{"compound": "GeSiSn", "space_group": "P3m1, #156", "system": "neutral vacancy on the Ge sublattice (next to 4 Si), 24-site supercell, all Δμ = 0 relative to the elemental phases", "method": "PBEsol", "defect formation energy [eV]": 1.75}
{"compound": "AsIn₆P₄Sb", "space_group": "Pm, #6", "system": "neutral Sb-on-In antisite (site 1 of 6), 24-site supercell, all Δμ = 0 relative to the elemental phases", "method": "PBE", "remark": "doubtful: it includes the strain energy of another functional's geometry", "defect formation energy [eV]": 2.02}
{"compound": "BiSbSe₃", "system": "neutral vacancy on the Se sublattice (next to 3 Bi and 3 Sb) in a sheet, 35-site supercell, all Δμ = 0 relative to the elemental phases", "method": "WC", "remark": "doubtful: it includes the strain energy of another functional's geometry", "defect formation energy [eV]": 2.00}
{"compound": "CdMg₂O₅Zn₂", "space_group": "Cm, #8", "system": "neutral H interstitial, 30-site supercell, all Δμ = 0 relative to the elemental phases", "method": "PET-MAD-S 1.6 (machine-learned potential)", "defect formation energy [eV]": 0.17}